[HSE06] MgGeP2 (Pna21): calculated least direct gap = 2.37 eV [measured: MgGeP2 (sphalerite, F-43m): band gap = 2.0 eV]